First-principles data

Task: estimate the r2SCAN+rVV10 result for PH₃ on GaAs(100)-(2×2) terminated by As-S dimers (adsorbed without dissociation, 0.78/nm²) (remark: a bond of the surface opens).
Answer: shortest bond from adsorbate P to surface As 2.29 Å and largest change in P-H bond length on adsorption -0.012 Å